Simulation summary

Within DFT-r2SCAN, TaFe4Pd (space group F-43m) is found to have a mass per unit volume of 10.80 g/cm^3, an average nearest-neighbor distance of 2.528 angstrom, an a-axis length of 6.798 angstrom and a Ta-site bond length averaged over the 16 nearest neighbours of 2.848 angstrom.

Within DFT-r2SCAN, Zr2Pt2GeC (space group R3m) is found to have an enthalpy of formation of -0.35 eV atom⁻¹.

Within OFR2, Ba2Ni3 (space group P-3m1) is found to have an enthalpy of formation of -0.06 eV atom⁻¹.

Within PET-OMat-S (machine-learned potential), TiMnRhSn (space group F-43m) (remark: without LO-TO splitting) is found to have a top zone-centre optical mode of 231 cm⁻¹.